Computed values

## Ni$_{5}$RuAl$_{6}$ (Cmmm, #65)
PET-OMat-S (machine-learned potential) results
volume: 12.3 Å³ per atom

## TaWV2S8 (P3m1)
rVV10 results
calculated band gap: 0.00 eV

## C$_{6}$H$_{7}$N$_{3}$O$_{3}$ (P2$_{1}$/c, #14)
RS-DDH results
calculated smallest direct gap: 5.800 eV

## TiMoCo (Imm2, #44)
GGA-PBEsol results
density of states within about 0.2 eV of the Fermi level: 1.109 states/eV per atom
mean Fermi velocity: 2.398 10⁵ m/s
shear modulus (Hill average): 63.78 GPa
Young's modulus (Hill average): 174.1 GPa
Poisson's ratio (Hill average): 0.365
longitudinal speed of sound in a polycrystal: 6.029 km/s

## TaWZr2S8 (P3m1)
rVV10 results
density of states within about 0.4 eV of the Fermi level: 0.354 states/eV per atom
shear modulus (Hill average): 21.52 GPa
Young's modulus (Hill average): 56.33 GPa
elastic constant C11: 159.2 GPa
elastic constant C12: 60.69 GPa
elastic constant C13: 10.46 GPa

## BaCaHgP2 (P1, triclinic), P1 atomic arrangement with 64% mixed pairs
LDA results
calculated band gap: 0.38 eV

## SrGeBr$_{6}$ (R$\bar{3}$m, #166)
SOGGA results
remark: doubtful
mean electronic relative permittivity: 4.225
long-wavelength refractive index (mean over directions): 2.055

## UAuCu$_{4}$ (F$\bar{4}$3m, #216), +0.8% uniaxial strain along [001]
MACE-MPA-0 (machine-learned potential) results
remark: not the ground state
energy relative to the unstrained cell: 0.350 meV/atom
uniaxial stress, positive in tension: 0.900 GPa